DFT results

scalar-relativistic PBE0 gives the fluorine–cobalt neutral-atom pair in isolation (lowest electronic state found, relative to the separate atoms) (remark: not checked against measurements) an interatomic potential energy U(r) at r = 0.125 Å of 11664.6 eV, an interatomic potential energy U(r) at r = 0.15 Å of 8419.2 eV, an interatomic potential energy U(r) at r = 0.2 Å of 4771.0 eV, an interatomic potential energy U(r) at r = 0.25 Å of 2963.9 eV, an interatomic potential energy U(r) at r = 0.3 Å of 1981.6 eV and an interatomic potential energy U(r) at r = 0.35 Å of 1383.7 eV.
r2SCAN predicts that an O atom (bonded to 3 In; 3.05 Å from the defect) at interstitial H (charge -1; as H on metal; nearest metals Ga at 1.7 Å, In at 1.7 Å, Ga at 2.6 Å, In at 2.9 Å and In at 3.4 Å) in amorphous In-Ga oxide (In:Ga = 3:1) (remark: such values missed their lab check; a learned potential made the glass; usually not the lowest form at this charge; includes a lasting rearrangement of the glass) has a ¹⁷O quadrupole coupling constant (C_Q) of 5.04 MHz and an electric-field-gradient (EFG) asymmetry η of 0.34.